Computed values

r2SCAN run on NiAl (space group Pm-3m), Nb on Al's site (remark: not checked against measurements) finished: relative formation energy of Nb (most stable site = 0) under extreme Ni-rich conditions, at which a native defect forms at no energy cost = 0.00 eV, relative formation energy of Nb (most stable site = 0) under extreme Al-rich conditions, at which a native defect forms at no energy cost = 0.00 eV, defect formation energy relative to the lowest-energy Nb site, with chemical potentials halfway between their extremes = 0.00 eV
r2SCAN run on tetragonal Al2Cu (space group I4/mcm, #140), niobium substitutional on copper (Nb_Cu) (remark: not checked against measurements) finished: relative formation energy of Nb (most stable site = 0) under extreme Cu-rich conditions, at which a native defect forms at no energy cost = 2.31 eV, relative formation energy of Nb (most stable site = 0) under extreme Al-rich conditions, at which a native defect forms at no energy cost = 0.97 eV, defect formation energy relative to the lowest-energy Nb site, with chemical potentials halfway between their extremes = 1.64 eV
PBEsol run on TiSi2 (space group Fddd), Nb on Si's site, with a the shortest axis and c the longest (remark: not checked against measurements) finished: relative formation energy of Nb (most stable site = 0) under extreme Ti-rich conditions, at which a native defect forms at no energy cost = 0.65 eV, relative formation energy of Nb (most stable site = 0) under extreme Si-rich conditions, at which a native defect forms at no energy cost = 5.94 eV, defect formation energy relative to the lowest-energy Nb site, with chemical potentials halfway between their extremes = 3.30 eV